{"compound": "β-silicon nitride", "system": "carbon-carbon pair (C_Si–C_N), charge 0, spin 1/2, on the N site with 3 Si at a mean 1.73 Å, about Cs symmetry, nucleus: C with 3 N at 1.53 to 1.54 Å and 1 C at 1.55 Å, part of the defect, 1.55 Å from the atom with the most spin", "method": "r²SCAN on HSE06 geometries", "remark": "in a test radical the isotropic part was over 25% off the all-electron value", "A_iso(¹³C) [MHz]": -31.4, "¹³C anisotropic hyperfine parameter b (A∥ = a + 2b) [MHz]": 0.47}
{"compound": "4H-silicon carbide", "space_group": "P63mc", "system": "nitrogen-phosphorus pair (N_i–P_Si), 4H polytype, charge +1, spin 1/2, on the quasi-cubic site of Si, about C1 symmetry, nucleus: C with 1 N at 1.36 Å, 1 P at 1.73 Å and 1 Si at 1.82 Å, with the most spin", "method": "PBEsol on HSE06 geometries", "A_iso(¹³C) [MHz]": 49.1, "¹³C anisotropic hyperfine parameter b (A∥ = a + 2b) [MHz]": 58.1, "local spin population from Voronoi analysis [electrons]": 0.586}
{"compound": "diamond cubic silicon", "system": "carbon-platinum pair (C_i–Pt_Si), charge -1, spin 1/2, about Cs symmetry, nucleus: C with 3 Si at 1.81 to 1.87 Å, part of the defect and with the most spin", "method": "PBEsol on HSE06 geometries", "remark": "another electronic state than HSE06's", "A_iso(¹³C) [MHz]": 1.30, "¹³C anisotropic hyperfine parameter b (A∥ = a + 2b) [MHz]": 0.08, "local spin population from Voronoi analysis [electrons]": 0.030}
{"compound": "cubic carbon (C)", "space_group": "Fd-3m", "system": "substitutional chlorine impurity (Cl_C), charge +1, spin 1, about C2v symmetry, nucleus: C with 4 C at 1.52 to 1.55 Å, 2.25 Å from the atom with the most spin, mean of 4 alike", "method": "r²SCAN on HSE06 geometries", "remark": "in a test radical the isotropic part was over 25% off the all-electron value", "A_iso(¹³C) [MHz]": 18.6, "¹³C anisotropic hyperfine parameter b (A∥ = a + 2b) [MHz]": 1.57}
{"compound": "sinoite (disilicon dinitride oxide)", "system": "carbon-carbon pair (C_N–C_N), charge +1, spin 1/2, about C1 symmetry, nucleus: C with 3 Si at 1.82 to 1.87 Å, part of the defect and with the most spin", "method": "DD-PBE0 on HSE06 geometries", "remark": "this charge is never the stable one", "A_iso(¹³C) [MHz]": 49.2, "¹³C anisotropic hyperfine parameter b (A∥ = a + 2b) [MHz]": 61.3, "local spin population from Voronoi analysis [electrons]": 0.659}